Calculated properties

Calculations on the TaNiGa(1 1 0) surface (space group F$\bar{4}$3m) (terminated by a half layer of TaNiGa over TaNiGa) with DFT (r2SCAN) yield an outward shift δz of outer Ta atoms with respect to mid-slab of -0.06 Å, an outward shift δz of outer Ni atoms with respect to mid-slab of -0.11 Å and an outward shift δz of outer Ga atoms with respect to mid-slab of -0.20 Å. With r2SCAN+rVV10, we obtain for the (1 1 $\bar{2}$) surface plane of antimony selenide (Sb$_2$Se$_3$) (space group P2$_1$/c) (terminated by Se over Se (out of SbSe), a half layer of Se, Sb (out of SbSe) and Sb) an outward shift δz of outer Se atoms with respect to mid-slab of -0.28 Å. Calculations on the InSb$_2$S$_4$F(1 0 $\bar{1}$) surface (space group C2/m) (terminated by S over SbF) with r2SCAN+rVV10 yield an outward shift δz of outer S atoms with respect to mid-slab of 0.47 Å. Calculations on the La$_5$Ge$_2$C$_2$(0 1 0) surface (space group Pbam) (terminated by La over Ge) with DFT (r2SCAN) yield an outward shift δz of outer La atoms with respect to mid-slab of -0.10 Å. With r2SCAN+U, we obtain for the HfV$_2$O$_6$(0 1 0) surface (space group C2/m) (terminated by HfV$_2$O$_6$ over HfV$_2$O$_6$) an outward shift δz of outer V atoms with respect to mid-slab of -0.03 Å and an outward shift δz of outer Hf atoms with respect to mid-slab of -0.28 Å. With DFT (r2SCAN), we obtain for the (0 0 1) surface plane of gadolinium oxyorthosilicate (Gd$_2$SiO$_5$) (space group C2/c) (terminated by Gd over O) an outward shift δz of outer Gd atoms with respect to mid-slab of -0.41 Å. With DFT (r2SCAN), we obtain for the Pd$_5$B$_2$(0 0 1) surface (space group C2/c) (terminated by B (out of PdB) over Pd (out of PdB) and Pd) an outward shift δz of outer B atoms with respect to mid-slab of -2.17 Å. Calculations on the (0001) surface of Ba2La2CoTe2O12 (space group R-3) (ending in Ba over 3 O) with r2SCAN+U yield an outward shift δz of outer Ba atoms with respect to mid-slab of -0.21 Å.